Y3SiN4F [I4/mcm], (111) surface by r²SCAN -> surface formation energy 1.52 J/m2
Ir3Si2 [P-3m1], (11-20) face by r²SCAN -> surface formation energy 2.33 J/m2
Ta2FeOsAl2 [P4/mmm], (001) face by r²SCAN -> surface formation energy 2.11 J/m2
Ba3Ca3CuSb2 [P-62m], (10-10) face by r²SCAN -> surface formation energy 0.53 J/m2
Hf2TiGe2 [P4/mbm], (100) face by r²SCAN -> surface formation energy 1.91 J/m2
Ca2ZnGe2O7 [P-421m], (201) face by r²SCAN -> surface formation energy 0.90 J/m2
Ni3Mn3(AsO4)4 [R32], (11-20) face by r2SCAN+U (remark: may be polar) -> surface formation energy 0.93 J/m2
Ni3B [Pnma], (110) surface, no spin by r2SCAN+rVV10 -> surface formation energy 2.91 J/m2
MgAu2Ga [P63/mmc], (20-21) surface by r²SCAN -> surface formation energy 1.04 J/m2
Li2Sc2ThZr4N8 [P-3m1], (0001) face by r²SCAN -> surface formation energy 0.55 J/m2
Hf3Ni4Si4 [Immm], (510) surface, no spin by r²SCAN -> surface formation energy 2.22 J/m2
B14O [R3m], (21-31) face by r²SCAN (remark: may be polar) -> surface formation energy 1.88 J/m2
NdNiB [P4/nmm], (001) face, non-spin-polarized by r²SCAN -> surface formation energy 0.67 J/m2
Ag3PSe4 [Pmn21], (110) face by r²SCAN -> surface formation energy 0.21 J/m2
PbGe51 [P1], (1-10) face by r²SCAN -> surface formation energy 1.02 J/m2
Hf6PtC4Cl3 [C2/m], (001) surface by r²SCAN -> surface formation energy 0.14 J/m2
Ca2As2O7 [P-1], (001) face by r²SCAN -> surface formation energy 0.68 J/m2
LiPtBi [P63/mmc], (11-24) face by r2SCAN+rVV10 -> surface formation energy 0.79 J/m2
WMo2Ni3Pd3 [Pmmn], (310) face, non-spin-polarized by r²SCAN -> surface formation energy 2.20 J/m2
RaAg2GeS4 [P3121], (10-14) face by r2SCAN+rVV10 -> surface formation energy 0.59 J/m2
TaMo5N9 [Cm], (13-3) surface by r²SCAN -> surface formation energy 2.23 J/m2
CdBe2Se3 [Cmc21], (110) face by r²SCAN -> surface formation energy 0.41 J/m2
LiSrCaMg2AlN4 [P21/m], (101) face by r²SCAN -> surface formation energy 0.94 J/m2
Al4AsP3 [P63mc], (11-20) face by r2SCAN+rVV10 -> surface formation energy 1.02 J/m2
GeS2 [I-4], (100) face by r2SCAN+rVV10 -> surface formation energy 0.44 J/m2
Sn8TeS7 [R3], (12-32) surface by r2SCAN+rVV10 -> surface formation energy 0.34 J/m2
Sr2InPaO6 [P21/c], (110) face by r²SCAN -> surface formation energy 1.09 J/m2
CoP [Pbca], (100) face, non-spin-polarized by r²SCAN -> surface formation energy 0.93 J/m2
Zr2WOs3 [R-3m], (01-12) face by r²SCAN -> surface formation energy 2.78 J/m2
Zn4GeTe5 [I-4], (310) surface by r2SCAN+rVV10 -> surface formation energy 0.38 J/m2
CoNi2B [Pnma], (021) surface by r²SCAN -> surface formation energy 2.52 J/m2
La2Mo3O12 [C2/c], (010) face by r²SCAN -> surface formation energy 0.48 J/m2